1. ZnSe [P63/mmc]: HSE (remark: doubtful: it includes the strain energy of another functional's geometry) energy relative to the rock-salt phase 3.01 meV atom⁻¹